Substitutional Ta on the Zr site (Ta_Zr) (14-fold site) in Ga4Zr5 [P6_3/mcm] (1 in 20) was studied in r2SCAN+SOC, where its density of states within about 0.4 eV of the Fermi level equals 0.825 states/eV per atom.

Substitutional Bi on the Sb site (Bi_Sb) in alpha-AgMgSb (1 in 8) was studied in r2SCAN meta-GGA, where its density of states within about 0.4 eV of the Fermi level equals 0.080 states/eV per atom.

Substitutional Na on the Ca site (Na_Ca) in CuCa2O3 [Immm] (1 in 10) was studied in vdW-DF-C09, where its density of states within about 0.4 eV of the Fermi level equals 0.099 states/eV per atom.

Substitutional Nb on the Ca site (Nb_Ca) in Cu2CaO3 [Pmmn] (1 in 8) was studied in DFT (PBEsol), where its density of states within about 0.4 eV of the Fermi level equals 0.345 states/eV per atom.

Substitutional Hf on the Zr site (Hf_Zr) in Nb2ZrCN2 [P-3m1] (1 in 4) was studied in DFT (PBEsol), where its density of states within about 0.4 eV of the Fermi level equals 0.371 states/eV per atom.

A neutral Sr monovacancy (V_Sr) (next to 4 Au and 8 Zn) in Zn3AuSr2 [Fmmm] (36-atom cell) was studied in vdW-DF2, where its density of states within about 0.4 eV of the Fermi level equals 0.620 states/eV per atom.

Within vdW-DF-cx, Ga8InAg6 [R-3] (remark: doubtful) is found to have a density of states within about 0.4 eV of the Fermi level of 0.278 states/eV per atom.

Within DFT (PBEsol), neutral antisite Zn on the Ag sublattice (Zn_Ag) (site 1 of 5) in GaZn3Ag12 [P4/mmm] (32-atom cell) is found to have a density of states within about 0.4 eV of the Fermi level of 0.303 states/eV per atom.